First-principles data

compound & space group & system & functional & remark & result \\
\hline
gas-phase ligand exchange MoH2(EtCp)2 + AlH3 → MoH3(EtCp) + AlH2(EtCp) & - & - & r2SCAN-D4//ωB97X-D3(BJ) & not checked against measurements & enthalpy of reaction at 298 K 222.2 kJ mol⁻¹ \\
initial complex formed between Al(C$_2$H$_5$)$_3$ and PH$_3$ in the gas phase before protolytic cleavage to Al(C$_2$H$_5$)$_2$(PH$_2$) and C$_2$H$_6$ & - & calculated as a singlet & ωB97M-V//ωB97X-D3(BJ) & not checked against measurements & ΔH_298 with respect to the isolated reactants -43.0 kJ mol⁻¹ \\
organosilicate glass (SiCOH) with one methyl group to each Si (modelled as Si22C22O33H66) & - & reaction Si-CH3 + CH3OH → Si-OCH3 + CH4 of one molecule with one Si-CH3 bond, at one 1.84 Å bond picked as typical, with the attacked Si bonded to 3 O and 1 C, and the leaving C to 3 H and 1 Si at angles of 110°, 111° and 113° to the bond & PBE0-D3(BJ) on r2SCAN+rVV10 geometries & not checked against measurements; the glass is a bond-switching model & pre-reactive complex energy relative to the separated reactants (free molecule and empty glass) -0.19 eV \\
wurtzite AlN with Ga on 12.5% of the cation sites and Lu on 12.5% of the cation sites & - & stress-free, one quasi-random Al36Ga6Lu6N48 cell, uniform polarization reversal through the layered hexagonal structure & LDA & not checked against measurements & polarization reversal barrier 193.1 meV per formula unit; energy of the switched state relative to the initial state, with the dopant sites unchanged -1.2 meV per formula unit; ½ΔP on switching, c-axis component 127.8 μC cm⁻² \\
polar orthorhombic (Pca21) ZrO2 with Mg on 6.25% of the cation sites and W on 6.25% of the cation sites & - & stress-free, one quasi-random Zr28Mg2W2O64 cell & HSE06 & not checked against measurements & mean optical dielectric constant 4.69 \\
HfO$_2$ & No. 29 & Sr on the Hf site adjacent to N on the O site ($\mathrm{Sr_{Hf}}$–$\mathrm{N_{O}}$), charge 0, spin 1/2, on the O site with 3 Hf at a mean 2.10 Å, about C1 symmetry, nucleus: O with 1 N at 1.38 Å and 4 Hf at 2.25 to 2.66 Å, 1.38 Å from the atom with the most spin & r2SCAN on HSE06 geometries & the electron may be partly the host's own; in a test radical the isotropic part was over 25% off the all-electron value & a$_{iso}$(¹⁷O) -25.4 MHz; uniaxial hyperfine constant b of the oxygen-17 nucleus (A∥ = a + 2b) -25.6 MHz \\
hydroxylated monoclinic ZrO$_2$($\bar{1}$11) slab with 2.3 terminal OH, 2.3 bridging OH and 2.3 H$_2$O per nm² of surface & - & etch step *Zr + *OH + HF(g) + HF(g) → *Zr-F + HF(g) + H2O(g) (HF turning OH into H2O, with a second HF as the proton's relay), A$_{cell}$ = 1.33 nm² & r2SCAN+rVV10 & the saddle covers only a later part of the step & Zr-F distance at the transition state (a bond that the reaction forms) 2.64 Å; F-H distance at the transition state (a bond that the reaction forms) 1.02 Å; O-H distance at the transition state (a bond that the reaction forms) 0.98 Å; transition-state F-H bond length, shorter of the two bonds broken 1.33 Å; transition-state F-H bond length, longer of the two bonds broken 1.81 Å; oxygen–zirconium separation in the transition state for the bond that breaks 2.45 Å \\
hydroxylated α-Al$_2$O$_3$(0001) slab carrying 15.3 bridging OH groups per square nanometer of surface & - & N atom (bonded to 2 C and In; accepting an H bond from O; one of 3 alike) of intact adsorbed In(NMe2)3, surface coverage 0.73 nm⁻² & r2SCAN+rVV10 & - & N–C bond length 1.45 Å; N–In bond length 2.11 Å; r(H···A) as hydrogen-bond acceptor from O–H 1.69 Å; height above the topmost non-hydrogen atom of the adsorbate-free surface 2.5 Å \\
unmodified TiN (100) surface & - & ordered monolayer of the sulfonic acid C10H5F17O3S (R-SO3H → RSO3* + ½ H2, R = 1H,1H,2H,2H-perfluorodecyl), Γ = 3.2 molecules nm⁻², 2/cell & BEEF-vdW on rev-vdW-DF2 geometries & not checked against measurements & SAM formation energy per molecule vs the unfunctionalized surface and gas-phase precursor (negative if exothermic) -3.29 eV; bare-substrate work function 3.14 eV \\
gallium zinc oxide (amorphous, 1 Ga per 1 Zn) & - & Zn atom (bonded to 4 O; 3.58 Å from the defect) at interstitial H (charge -1; as a hydroxyl; nearest metals Ga at 2.5 Å, Zn at 2.6 Å, Zn at 2.8 Å, Zn at 2.8 Å and Ga at 3.1 Å) & LAK on r2SCAN geometries & such values missed their lab check; a learned potential made the glass; metals trap two of the electrons; includes a lasting rearrangement of the glass & C_Q (e²qQ/h) of ⁶⁷Zn 21.6 MHz \\
β-Ga$_2$O$_3$ (space group C2/m) doped with 1.6×10²¹ cm⁻³ P (4.17% substitution on the Ga sublattice) & - & r2SCAN cell dimensions of the dopant-free crystal, periodic neutral dopants on 4-coordinate sites with O ligands, local point group m, spin-orbit effects excluded & HSE06 on r2SCAN geometries & not checked against measurements; another form is close in energy, and other methods may prefer it & computed first moment of the P s gap-state energy referenced to the VBM 2.78 eV; computed onset of the P s impurity band in the band gap, measured from the valence band top 2.73 eV; computed top of the phosphorus s level in the band gap relative to the valence band maximum 2.84 eV; filled fraction of the P s in-gap level 100 %; share on P of the P s level in the gap 35 % \\
zinc-blende SiGe & - & Hg on the Si site ($\mathrm{Hg_{Si}}$), an ordered alloy, charge 0, spin 1, about C3v symmetry, nucleus: Ge with 4 Si at 2.40 to 2.41 Å, 3.83 Å from the atom with the most spin, mean of 6 alike & r2SCAN on HSE06 geometries & the ground state is unsure; the isotropic part lacks core polarization & a$_{iso}$(⁷³Ge) -3.51 MHz; ⁷³Ge axial hyperfine parameter b (defined by A∥ = a + 2b) -1.04 MHz \\
indium zinc oxide (amorphous, 5 In per 1 Zn) & - & O atom (bonded to 3 In and 1 Zn; 3.71 Å from the defect) at an O vacancy (charge 0; the missing O was bonded to 3 In; nearest metals In at 1.8 Å, In at 1.9 Å, In at 2.2 Å, Zn at 3.4 Å and Zn at 3.5 Å) & HSE06 on r2SCAN geometries & such values missed their lab check; a learned potential made the glass; it may ionize in a larger cell; includes a lasting rearrangement of the glass & ¹⁷O quadrupolar coupling constant C_Q 2.02 MHz \\
bare CoSi$_2$(111) slab whose topmost trilayer is Si–Co–Si & - & F atom (bonded to Mo; 3.7 Å above the adsorbate-free surface's top heavy atom; one of 2 alike) of intact adsorbed MoF6, surface coverage 0.91 nm⁻² & r2SCAN on r2SCAN+rVV10 geometries & partly dissociated, with a bond stretched by over 18%; at best metastable, as a reacted form is lower & initial-state Bader charge of F (no core hole) -0.58 e; Bader charge of F with the core hole (hole charge included) 0.03 e; adsorbate Bader electron gain in the core-hole state (overstates charge transfer) 0.85 \\
reaction TaCp(CO)2* → Ta(CO)2* + (Cp)* on N-terminated ε-TaN(10-11) & - & - & rev-vdW-DF2 & this method puts whole depositions too far uphill; a pose with a barely broken bond is lower & reaction energy with each species adsorbed separately 0.00 eV \\
α-Ga$_2$O$_3$ & No. 167 & Si on the O site ($\mathrm{Si_{O}}$) & r2SCAN with HSE06 band edges & an unsure finite-size correction; such peaks were too low in GaN & emission maximum assuming radiative hole capture by a center of charge +5 1.11 eV \\